DFT results

Crystal; Case; Functional; Remark; Result
InP(100)-(2×2), ending in P dimers with one H each; etch step *PH + HCl(g) → Cl (on 2 In) + *PH-H (HCl splitting its H-Cl bond), 1.39 nm² cell; r2SCAN+rVV10; -; "ZPE correction to the activation energy from the adsorbed state -0.06 eV; zero-point contribution to the energy of the transition state above the separated reactants -0.03 eV; ZPE correction to the adsorption energy before reaction 0.03 eV; reaction ZPE change, ΔZPE_rxn (product minus separated reactants) 0.05 eV"
(100) surface of Si₀.₅Ge₀.₅ in the 2×1 reconstruction with one H at each end of every dimer; etch step (*Ge)(*Si)(*SiH)Ge(OH) + H2O(g) → (*Ge)(*Si)Ge(OH)2 + *SiH2 (H2O breaking the Ge-Si dimer bond), at the Ge that starts bonded to O at 1.81, Si at 2.40, Si at 2.48 and Ge at 2.45 Å, whose 2.48 Å bond breaks, 1.22 nm² cell; r2SCAN+rVV10; one random arrangement of the alloy; "zero-point energy correction to the barrier relative to the adsorbed reactant -0.03 eV; zero-point energy difference, transition state minus isolated reactants 0.05 eV; zero-point energy correction to the adsorption energy prior to reaction 0.08 eV; ΔE_ZPE for forming the product from the separated reactants 0.00 eV"
H-covered Ge(110); "reaction Si2H6(g) + H* → Si2H5* + H2(g) (exchange with a surface group; the molecule's Si atom gives one of its own H atoms to the leaving group, and takes the surface's) at a surface Ge atom, 1.36 nm² cell"; r2SCAN+rVV10; -; "ZPE correction to the activation barrier, relative to the adsorbed state -0.10 eV; zero-point vibrational contribution to the energy of the activated complex, relative to the separated reactants -0.08 eV; ZPE correction to the adsorption energy of the unreacted adsorbed state 0.03 eV; ΔZPE of reaction (separated reactants → separated products) -0.10 eV"
hydroxylated wurtzite-structure ZnO(101̄0) slab with 3.0 on-top OH, 3.0 bridging OH and 3.0 H₂O per nm²; reaction O-H* + ZnEt2 → O-ZnEt* + C2H6 (first ligand exchange), 1.34 nm² cell; r2SCAN+rVV10; -; "ZPE correction to the activation barrier, relative to the adsorbed state -0.10 eV; zero-point vibrational contribution to the energy of the activated complex, relative to the separated reactants -0.12 eV; ZPE correction to the adsorption energy of the unreacted adsorbed state -0.02 eV; ΔZPE of reaction (separated reactants → separated products) -0.02 eV"
H/diamond(110); reaction H(g) + H* → H2(g) (abstraction by a radical) at a surface C atom, 1.07 nm² cell; r2SCAN+rVV10; -; "ZPE correction to the activation barrier, relative to the adsorbed state -0.07 eV; zero-point vibrational contribution to the energy of the activated complex, relative to the separated reactants -0.06 eV; ZPE correction to the adsorption energy of the unreacted adsorbed state 0.01 eV; ΔZPE of reaction (separated reactants → separated products) -0.08 eV"
clean InAs(001)(2×4)-β2; "reaction Ga(CH3)3(g) → Ga(CH3)2* + CH3* (dissociative adsorption; Ga(CH3)2 goes to the As atom and CH3 to the In atom) at a threefold atom at the trench's edge and the dimer atom that it bears (bare In and bare As), 2.96 nm² cell"; r2SCAN+rVV10; -; "ZPE correction to the activation barrier, relative to the adsorbed state 0.00 eV; zero-point vibrational contribution to the energy of the activated complex, relative to the separated reactants 0.05 eV; ZPE correction to the adsorption energy of the unreacted adsorbed state 0.04 eV; difference in zero-point energy between the product and the separated reactants (product minus reactants) 0.04 eV"
α-cristobalite SiO2(101) with 4.9 single silanols per nm²; "reaction Sn-O-H* + TiCl4 → Sn-O-TiCl3* + HCl (next cycle's ligand exchange; following O-H* + SnCl4 → O-SnCl3* + HCl and then O-SnCl3* + H2O → O-SnCl2(OH)* + HCl and then O-SnCl2(OH)* + H2O → O-SnCl(OH)2* + HCl and then O-SnCl(OH)2* + H2O → O-Sn(OH)3* + HCl; the grafted Sn is bonded to one O and one OH of the surface), 1.63 nm² cell"; r2SCAN+rVV10; the starting surface has a lower form; "ZPE correction to the activation energy relative to the adsorbed state -0.07 eV; zero-point correction to E_TS − E(separated reactants) -0.02 eV; ZPE correction to the pre-reaction adsorption energy 0.05 eV; ΔZPE (separated reactants → separated products) -0.10 eV"
bare GaN(10-10); reaction N2H4 → NHNH2* + H* (dissociative adsorption), 0.99 nm² cell; r2SCAN+rVV10; -; "ZPE correction to the activation barrier, relative to the adsorbed state -0.13 eV; zero-point vibrational contribution to the energy of the activated complex, relative to the separated reactants -0.05 eV; ZPE correction to the adsorption energy of the unreacted adsorbed state 0.08 eV; difference in zero-point energy between the product and the separated reactants (product minus reactants) 0.07 eV"
amorphous Si₃N₄ functionalized with NH₂ (4.3/nm²) and NH (4.3/nm²); "etch step (*N)SiF3 + HF(g) + NH3(g) → *NH + NH3(g) + SiF4(g) (HF breaking the last Si-N back bond, with NH3 as the proton's relay; once the site has reacted with 2 HF), at the Si that starts bonded to F at 1.58, F at 1.58, F at 1.58 and N at 1.67 Å, whose 1.67 Å bond breaks, 1.16 nm² cell"; r2SCAN+rVV10; "one patch of a glass that a learned potential made; one site of one small amorphous model; the surface is metastable, as it has a lower form"; "zero-point correction to the activation barrier (from an intermediate) -0.12 eV; zero-point energy difference, transition state minus isolated reactants 0.12 eV; ZPE correction to the coadsorption energy of both molecules before reaction 0.14 eV"
clean GaAs(110); "reaction Zn(C2H5)2(g) → ZnC2H5* + C2H5* (dissociative adsorption; ZnC2H5 goes to the As atom and C2H5 to the Ga atom) at two top atoms that face each other across a trough (bare Ga and bare As), 1.35 nm² cell"; r2SCAN+rVV10; -; "ZPE correction to the activation barrier, relative to the adsorbed state -0.03 eV; zero-point vibrational contribution to the energy of the activated complex, relative to the separated reactants -0.02 eV; ZPE correction to the adsorption energy of the unreacted adsorbed state 0.00 eV; difference in zero-point energy between the product and the separated reactants (product minus reactants) 0.02 eV"
hydroxylated monoclinic HfO2(-111), with 2.3 terminal OH and 2.3 bridging OH per nm²; reaction O-H* + AlBr3 → O-AlBr2* + HBr (first ligand exchange), 1.31 nm² cell; r2SCAN+rVV10; "other bonds change too; the saddle covers only part of the step; the saddle may be that of another motion"; "zero-point correction to the activation barrier (from the start of the path) -0.02 eV; zero-point correction to E_TS − E(separated reactants) 0.01 eV"
(100) surface of δ-ZnCl₂; ligand transfer Cl* + Hacac → acac* + HCl, which hands acac to a top Zn atom (originally bonded to 4 Cl), 1.82 nm² cell; r2SCAN+rVV10; -; "ZPE correction to the activation energy from the adsorbed state -0.15 eV; zero-point contribution to the energy of the transition state above the separated reactants -0.14 eV; ZPE correction to the adsorption energy before reaction 0.02 eV"
H-covered (0001) surface of InN; "reaction H2O(g) + H* → OH* + H2(g) (exchange with a surface group; the molecule's H atom bonds to the surface group's H atom, and the rest of the molecule stays on the surface) at a surface In atom, H on three top atoms in four, 1.30 nm² cell"; r2SCAN+rVV10; -; "ZPE correction to the activation barrier, relative to the adsorbed state -0.10 eV; zero-point vibrational contribution to the energy of the activated complex, relative to the separated reactants 0.00 eV; ZPE correction to the adsorption energy of the unreacted adsorbed state 0.10 eV; ΔZPE of reaction (separated reactants → separated products) -0.10 eV"
dimer-reconstructed Si(100)-(2×1) surface with each dimer atom capped by one Br; "etch step (*Si)2SiBr2 + Br2(g) → (*Si)SiBr3 + *SiBr (Br2 breaking the Si-Si back bond; once the site has reacted with 1 Br2), 1.18 nm² cell"; r2SCAN+rVV10; "includes the strain of a crowded layer; one ligand starts as a bridge to another atom; other bonds change too; the saddle covers only a later part of the step"; "ZPE correction to the activation energy from the adsorbed state -0.02 eV; zero-point contribution to the energy of the transition state above the separated reactants 0.00 eV"
OH-terminated β-Ga₂O₃(010) with 5.8 terminal OH/nm² plus 5.8 bridging OH/nm²; "reaction O-SnCl3* + H2O → O-SnCl2(OH)* + HCl (co-reactant's ligand exchange; following O-H* + SnCl4 → O-SnCl3* + HCl; the grafted Sn is bonded to one O and two OH of the surface), 1.37 nm² cell"; r2SCAN+rVV10; the saddle covers only part of the step; "ZPE correction to the activation barrier, relative to the adsorbed state -0.04 eV; zero-point vibrational contribution to the energy of the activated complex, relative to the separated reactants 0.10 eV"
4H-SiC(0001̄) slab whose top-layer C atoms are each capped with a single H; etch step (*Si)3CH + HF(g) → (*Si)3CF + H2(g) (HF replacing H), 0.98 nm² cell; r2SCAN+rVV10; on the hexagonally stacked one of this polytype's two terraces; "zero-point energy correction to the barrier relative to the adsorbed reactant -0.23 eV; zero-point energy difference, transition state minus isolated reactants -0.19 eV; zero-point energy correction to the adsorption energy prior to reaction 0.04 eV; ΔZPE of reaction (isolated reactants to isolated products) -0.20 eV"
bare bixbyite Sc2O3(111); ligand transfer O* + Hacac → O-H* + acac*, which hands acac to a top Sc atom (originally bonded to 5 O), 1.67 nm² cell; r2SCAN+rVV10; -; "ZPE correction to the activation energy from the adsorbed state -0.09 eV; zero-point contribution to the energy of the transition state above the separated reactants -0.08 eV; ZPE correction to the adsorption energy before reaction 0.01 eV; reaction ZPE change, ΔZPE_rxn (product minus separated reactants) 0.01 eV"
W(110) with 0.9 F/nm² on the terrace; etch step *WF5 + *F → WF6(g) (the W is an adatom, and takes F from the terrace), 1.13 nm² cell; r2SCAN+rVV10; "its electronic state is in doubt; the initial surface has a lower form; the saddle may be that of another motion"; ΔZPE‡ 0.02 eV
bare AlN(112̄0); "reaction GeH4(g) → GeH3* + H* (dissociative adsorption; GeH3 goes to the N atom and H to the Al atom) at two bonded surface atoms (bare Al and bare N), 1.07 nm² cell"; r2SCAN+rVV10; -; "ZPE correction to the activation energy relative to the adsorbed state -0.01 eV; zero-point correction to E_TS − E(separated reactants) 0.03 eV; ZPE correction to the pre-reaction adsorption energy 0.05 eV; ZPE(product) − ZPE(separated reactants) 0.03 eV"
fluorinated α-Al₂O₃(0001), θ(F) = 15.3 nm⁻²; ligand transfer F* + BI3 → I* + BFI2, which hands I to a top Al atom (originally bonded to 3 O and 3 F), 1.37 nm² cell; r2SCAN+rVV10; -; "ZPE correction to the activation energy from the adsorbed state -0.02 eV; zero-point contribution to the energy of the transition state above the separated reactants -0.02 eV; ZPE correction to the adsorption energy before reaction 0.01 eV"
bare GaP(110); "etch step *GaF2 + HF(g) → *GaF2-F + H (on 1 P), where F is shared with Ga (HF splitting its H-F bond; once the site has reacted with 2 HF), 1.25 nm² cell"; r2SCAN+rVV10; -; "zero-point correction to the activation barrier (from an intermediate) -0.02 eV; zero-point contribution to the energy of the transition state above the separated reactants -0.07 eV; ZPE correction to the adsorption energy before reaction 0.04 eV; reaction ZPE change, ΔZPE_rxn (product minus separated reactants) 0.01 eV"
H-covered Ge(001)-2×1; reaction H* + H* → H2(g) (recombinative desorption) at neighbouring atoms of two dimers in one row (Ge-H and Sn-H), 2.56 nm² cell; r2SCAN+rVV10; -; "zero-point energy difference between transition state and initial state -0.09 eV; change in zero-point energy on reaction to the separated products -0.11 eV"
In₀.₅Ga₀.₅As(110) (clean surface); "etch step *AsH + HCl(g) → Cl (on 1 In) + *AsH-H (HCl splitting its H-Cl bond; once the site has reacted with 1 HCl), 1.46 nm² cell"; r2SCAN+rVV10; the alloy is an ordered stand-in; "zero-point energy correction to the barrier relative to the adsorbed reactant -0.07 eV; zero-point energy difference, transition state minus isolated reactants -0.05 eV; zero-point energy correction to the adsorption energy prior to reaction 0.02 eV; ΔE_ZPE for forming the product from the separated reactants 0.03 eV"
(0001) facet of LaF₃; "ligand transfer F* + AlCl(CH3)2 → CH3* + AlFCl(CH3), which hands CH3 to a top La atom (originally bonded to 9 F; already with 1 CH3 in place of as many F), 1.33 nm² cell"; r2SCAN+rVV10; -; "ZPE correction to the activation energy from the adsorbed state -0.02 eV; zero-point contribution to the energy of the transition state above the separated reactants 0.04 eV; ZPE correction to the adsorption energy before reaction 0.06 eV"